compound, space group, system, theory, calculated band gap [eV]
Ga2Al2AsSb3(010), "Cm, #8", t_film = 6.4 Å, HSE06, 0.6